DFT results

Crystal, Space group, System, Method, Remark, Result
trigonal GaYBi2, P3m1, -, SCAN, doubtful, N(E) within ~0.2 eV of E_F 0.067 states/eV per atom
tetragonal MnFePtNi5, P4/mmm, -, BLYP, -, N(E) within ~0.2 eV of E_F 0.743 states/eV per atom; spin polarization P close to the Fermi level -37.59 %; maximum local spin moment 3.191 μ_B
tetragonal ordered GaTe0.5S0.5, P4/mmm, at 2 GPa, PBE, -, N(E) within ~0.2 eV of E_F 0.310 states/eV per atom; average v_F 9.538 10⁵ m/s
orthorhombic NiCu3, Pmmm, -2.4% equibiaxial strain in (001), PBE, -, N(E) within ~0.2 eV of E_F 0.502 states/eV per atom; average v_F 5.055 10⁵ m/s; ΔE vs. the undeformed cell 10.89 meV atom⁻¹; direction-averaged in-plane stress σ_ip (positive for tension) -6.280 GPa